Formula; Symmetry; Functional; Result
cubic RhPTe; P213, no. 198; r²SCAN; "hole mass (harmonic mean over directions) 0.294 m_e; shear modulus (Hill average) 94.68 GPa; Young's modulus (Hill average) 232.2 GPa; elastic constant C11 308.5 GPa; elastic constant C12 58.06 GPa"
tetragonal ordered In0.8Al0.2As; I-4m2, no. 119; r²SCAN; "elastic constant C13 47.24 GPa; elastic constant C33 88.22 GPa; elastic constant C44 41.43 GPa; Poisson's ratio (Hill average) 0.280; Vickers hardness (empirical estimate) 4.775 GPa; longitudinal speed of sound in a polycrystal 4.439 km/s"